{"compound": "interstitial H at the Σ7 (321)[-111] symmetric tilt grain boundary in CsCl-type NiAl", "system": "solute coverage 1.09 atoms/nm²", "method": "DFT-r2SCAN", "remark": "not checked against measurements", "ΔE_seg, most stable site, referenced to the like site in bulk NiAl (negative for binding) [eV]": -0.54}